amorphous InGaZnO4 of low density (5.24 g/cm³), O atom (bonded to 2 Ga and 1 Zn; 3.22 Å from the defect) at an O vacancy (charge 0; the missing O was bonded to 1 Ga and 2 Zn; nearest metals Zn at 1.4 Å, Zn at 1.6 Å, Ga at 1.6 Å, Zn at 3.5 Å and Ga at 3.6 Å) / DFT-r2SCAN (remark: not checked against measurements; a learned potential made the glass; with the core hole its sign may differ) / initial-state O 1s core-level shift (CLS) from the mean O binding energy in the defect-free film: -0.15 eV / initial-state oxygen 1s core-electron binding energy minus that of the same atom without the defect: 0.07 eV
individual Ir adatom on Cu(110) at +1.5% (tensile) in-plane biaxial strain / r2SCAN+rVV10 (remark: not checked against measurements; the adatom is metastable, as it's lower once it enters or rearranges the surface) / surface migration energy by the hopping mechanism, easiest direction: 0.536 eV / activation energy for surface diffusion by hopping, second-lowest-barrier direction: 2.349 eV / Ea for exchange with a surface atom: 0.314 eV
interstitial Cu in amorphous ZnSnO3, charge state -1, averaged over the lowest-energy site in each cell / DFT-r2SCAN (remark: a learned potential made the glass; charge or spin leaves the guest in some cells) / atoms-in-molecules (AIM) charge on Cu: 0.66 e / total magnetic moment: 0 μB
the aqueous oxidation of the Si-Si bond of SiH3-SiH3 (a cluster model of silicon) by H2O2 with HCl, 3 further explicit waters, etchant at 1 mol/L, its parts already together, one-step oxidation / ωB97M-V/C-PCM//B3LYP-D4 (remark: this method missed its lab check) / Gibbs energy of activation at 25 °C taken as the largest increase from the reactants or any preceding minimum: 140.9 kJ/mol / common logarithm of the transition-state theory (TST) rate per bond per second with 1 molar pre-associated etchant at 25 °C: -11.9
isolated slab with 5 metal-atom layers built from bulk P42/nmc Hf0.5Zr0.5O2 in the (101) orientation, Miller indices referred to a 3.6 × 3.6 × 5.2 Å cell, alternating Hf and Zr planes, clean surface / r2SCAN+rVV10 (remark: this method missed its lab check) / interlayer relaxation between cation layers 1 and 2 relative to the bulk (numbered from the surface, averaged over both faces): -1.8 % / interlayer relaxation between cation layers 2 and 3 relative to the bulk (numbered from the surface, averaged over both faces): -0.3 %
Sb-substituted 4H-SiC (P63mc, 2.08% of Si atoms replaced, dopant density 1.0×10²¹ cm⁻³), neutral dopant in a periodic supercell, hexagonal site with 4 C neighbors, undoped r2SCAN lattice parameters, 3m site symmetry, without SOC / TASK on r2SCAN geometries (remark: not checked against measurements; another form is close in energy, and other methods may prefer it) / height of the Fermi level above the conduction band bottom in the undoped crystal with the same free-electron density and a uniform neutralising background: 0.382 eV
AlMe3 adsorbed on hydroxylated α-Al2O3(0001), with 15.3 bridging OH per nm², coverage 0.73 per nm², intact / ωB97M-V//r2SCAN+rVV10 (remark: not checked against measurements; counts from the monomer, though the vapour can be largely dimers) / adsorbate binding energy Eb (more negative = stronger binding): -1.71 eV
distorted, bare (100) slab of cubic TaN, Si atom (bonded to 2 C and 2 N, and to N of the surface) of intact adsorbed SiMe2(NMe2)2, θ = 0.65 nm⁻² / PBEsol ΔSCF on r2SCAN+rVV10 geometries (remark: its lab check passed, but had no case like this; the thin slab distorts; the surface is metastable, as it has a lower form; partly dissociated, with a bond stretched by over 18%; the slab is probably too thin, so it may be 0.4 eV off) / Si 2p3/2 binding energy (referenced to the Fermi level, calibrated to one measured line): 101.63 eV
rutile-phase TiO2 containing 2 Al in place of Ti and 1 vacant O site per 8 formula units, P1 configuration, lowest in energy of those found, (101) film with biaxial strain η = +2%, ideal rutile setting, single domain at T = 0 K and constant strain / DFT-PBEsol (remark: the same calculation in r2SCAN+rVV10 missed its lab check; the cell is polar, so this may be a frozen ferroelectric's response; undoped rutile TiO2 comes out much too soft) / smallest principal static dielectric constant εs,min: 23.2 / intermediate principal static dielectric constant: 32.9 / maximum principal static relative permittivity: 94.9
the reaction Ni(dmap)* → Ni* + dmap* on Ni(111), dmap: 1-dimethylamino-2-propoxide / harmonic transition-state theory on optB88-vdW//rev-vdW-DF2 (remark: the same calculation in rev-vdW-DF2 missed its lab check on barriers; close to its periodic image, so may depend on the cell's size; no saddle, as the path falls straight to the products) / base-10 logarithm of the forward reaction rate constant in s⁻¹ at 200 °C: 4.0 / base-10 logarithm of the forward reaction rate constant in s⁻¹ at 300 °C: 5.3 / base-10 logarithm of the forward reaction rate constant in s⁻¹ at 400 °C: 6.3 / log10 of the reverse rate coefficient in s⁻¹ per surface site at 300 °C, for unit coverages of the reacting species: 8.7
RuCl4* + SiCl3* → RuCl3* + SiCl4* on Ru/Si-terminated RuSi(110) (CsCl-type) / rev-vdW-DF2 (remark: this method puts whole depositions too far uphill) / reaction energy for separately adsorbed reactants and products: 1.10 eV
N dangling bond (backed by two Si and one Ga) near the interface of Si3N4 on the polar faces of GaN, 1.1 Å into the amorphous Si3N4 from interface 1, the Ga face, (0001), of GaN against Si3N4, Fermi level at the VBM of GaN, against H2 molecules / HISS (remark: one site in one model; not checked against measurements) / formation energy relative to the H-passivated site (q = +1): 0.49 eV / formation energy relative to the H-passivated site (q = 0): 2.06 eV / formation energy relative to the H-passivated site (q = -1): 3.98 eV
amorphous SiO2 with a methylated surface, used as a model of SiOCH, having 2.8 Si-CH3 and 1.4 OH per square nanometer, reaction O-H* + SiH2(NEt2)2 → O-SiH2(NEt2)* + HNEt2 (SiH2(NEt2)2 = bis(diethylamino)silane), in-plane cell area 1.45 nm², pressure of the gas 10 Pa / transition-state theory on HSE06-D3(BJ)//r2SCAN+rVV10 (remark: r2SCAN+rVV10 missed its lab check on sticking probabilities; a higher saddle may lie on the way; one patch of a glass that a learned potential made; the slab may have a lower form) / log₁₀ of the net reaction rate per surface site (s⁻¹) at 150 °C, side reactions ignored: 2.6 / log₁₀ of the net reaction rate per surface site (s⁻¹) at 250 °C, side reactions ignored: 1.5 / log₁₀ of the net reaction rate per surface site (s⁻¹) at 350 °C, side reactions ignored: 0.7 / log₁₀ of the net reaction rate per surface site (s⁻¹) at 450 °C, side reactions ignored: 0.1
Si(111), with one H on each top Si atom, surface Si atom (bonded to 3 Si, and to F of the adsorbate; 0.1 Å below the adsorbate-free surface's top heavy atom) beside reacted XeF2 (split into Xe (with no bond to the surface), F (on Si) and HF (with H from the slab, with no bond to the surface)), coverage 0.87 per nm² / r2SCAN+rVV10 (remark: other products may be lower) / length of the shortest silicon–silicon bond: 2.34 Å / maximum bond distance r_max(Si–Si): 2.35 Å / Si–F(ads) bond length: 1.65 Å
gaseous CF2BrCF2Br⁺, doublet, cation of: 1,2-dibromotetrafluoroethane / ωB97X-D3(BJ) / energy of zero-point vibrations: 0.676 eV / minimum harmonic frequency ω_min: 62 1/cm / highest harmonic vibrational frequency: 1352 1/cm
an isolated pair of neutral Ar and As atoms, lowest electronic state found, head-on collision, by centre-of-mass energy / scalar-relativistic r2SCAN (remark: not checked against measurements) / r_min at 1 eV: 2.507 Å / r_min at 3 eV: 2.007 Å / r_min at 10 eV: 1.605 Å / r_min at 30 eV: 1.320 Å / r_min at 100 eV: 1.021 Å / r_min at 300 eV: 0.750 Å
amorphous InGaO_x (In/Ga = 1/1), O atom (neighbours In at 2.18 Å (which has 6 O), In at 2.21 Å (6 O), In at 2.28 Å (7 O), In at 2.30 Å (6 O)), defect-free quenched configuration #4, spectral broadening 1 eV, measured ZnO peak used as the energy calibration standard / LAK with a full core hole on r2SCAN geometries (remark: such values missed their lab check; a learned potential made the glass) / leading-edge position of the O K-edge XAS at σ_abs = 0.25 Mb: 531.48 eV / center of mass of the O K-edge XAS spectrum between 528 and 548 eV: 537.81 eV / E_peak (O K-edge XAS, peak 1 of 3): 533.0 eV / O K-edge XAS peak position (peak 2 of 3): 537.9 eV / position of the 3rd of 3 oxygen K-edge X-ray absorption peaks: 547.1 eV
monoclinic HfO2 (P21/c), Mn on Hf's site, charge -2, spin 5/2, about C1 symmetry, nucleus: O with 3 Hf at 2.10 to 2.19 Å and 1 Mn at 2.22 Å, 2.22 Å from the atom with the most spin, mean of 2 alike / r2SCAN on HSE06 geometries (remark: in a test radical the isotropic part was over 25% off the all-electron value) / a_iso(¹⁷O): -7.18 MHz / A_dip(¹⁷O) (A∥ = A_iso + 2A_dip): -0.99 MHz
XeF2 on hydroxyl-covered wurtzite ZnO (10-10) with μ1-OH, bridging OH and H2O densities of 3.0, 3.0 and 3.0 nm⁻², respectively, molecular adsorption, coverage 0.75 nm⁻² / r2SCAN+rVV10 (remark: at best metastable, as a reacted form is lower in r2SCAN+rVV10) / net QTAIM charge of the adsorbate: -0.02 e / VL shift upon adsorption: 0.01 eV
phosphosilicate glass with one P to eight Si (modelled as Si32P4O74), one CO2 molecule, at one cell's lowest site, centred 2.64 Å from the nearest atom of the undisturbed glass, closest contact C to O 2.68 Å / rev-vdW-DF2 on r2SCAN+rVV10 geometries (remark: not checked against measurements; the glass is a bond-switching model) / dissolution energy (referenced to the free gas, negative if favorable): -0.34 eV
subsurface F_i beneath Al/Sc-terminated Al3Sc(111), most favorable subsurface site in the 2.15–4.3 Å depth range for the most weakly adsorbed atom at a coverage of 4.6 F atoms per nm² (4 per supercell), the rest left on the surface / rev-vdW-DF2 / lowest of the three F normal-mode frequencies in a rigid host: 207 1/cm / middle of three vibrational eigenfrequencies with only the F atom free to move: 267 1/cm / largest of the three fluorine vibration frequencies in the rigid-lattice approximation: 279 1/cm
W native oxide, modeled as a-WO3 with 4.1 OH/nm², reaction O-H* + Si(nPr)(OMe)3 → O-Si(nPr)(OMe)2* + MeOH (Si(nPr)(OMe)3 = trimethoxy(propyl)silane), in-plane cell area 1.46 nm² / r2SCAN+rVV10 (remark: not checked against measurements; one patch of a glass that a learned potential made) / adsorbed-product state energy with respect to the isolated reactants: -1.75 eV / overall energy change of reaction from isolated reactants to isolated products: -0.79 eV / reaction energy including product desorption, relative to the separated reactants, with the surface annealed: -0.96 eV / ΔE_des (gaseous product): 0.96 eV
amorphous GaZnO_x (Ga/Zn = 5/1), O atom (bonded to 2 Ga and 1 Zn; to 3 Ga and 1 Zn without the defect; 2.90 Å from the defect) at an O vacancy (charge 0; the missing O was bonded to 3 Ga; nearest metals Ga at 1.4 Å, Ga at 1.5 Å, Ga at 2.1 Å, Ga at 3.2 Å and Ga at 3.3 Å) / DFT-r2SCAN (remark: not checked against measurements; a learned potential made the glass; with the core hole its sign may differ) / initial-state O 1s core-level shift (CLS) from the mean O binding energy in the defect-free film: 0.00 eV / initial-state oxygen 1s core-electron binding energy minus that of the same atom without the defect: 0.09 eV
a-TiO2 (4.1 OH/nm²), reaction MoCl5 → MoCl4* + Cl* at a full inhibitor layer of aniline (bound by aniline + OH* → C6H6N* + H2O; 2.7 per nm²), less one molecule per cell,, in-plane cell area 1.46 nm², pressure of the gas 10 Pa / transition-state theory on r2SCAN+rVV10 (remark: not checked against measurements; one patch of a glass that a learned potential made; with estimated vibrations) / log10 of the frequency factor for reaction of the adsorbed molecule in s⁻¹ at 400 °C: 13.2 / log k (base 10, k in s⁻¹) for the surface reaction from the adsorbed state at 400 °C: 4.5